Computed values

Formula, Space group, System, Theory, Intrinsic resistivity at 300 K [uOhm cm], measured
Cu, -, at p = 4.5 GPa, r2SCAN, 1.6, "Cu (fcc, Fm-3m) at ambient pressure: resistivity 1.69 μΩ cm (298 K)"
fluorite-type CoSi2, -, at p = 5 GPa, PBEsol, 8.4, "CoSi2 (fluorite, Fm-3m) at ambient pressure: resistivity 15 μΩ cm (298 K, approximate)"
TaMoCAs, "P3m1, No. 156", -, r2SCAN, 75.8, -
L12 MgAg3, -, ε_biax = -1.6% in the (001) plane, PBEsol, 3.0, -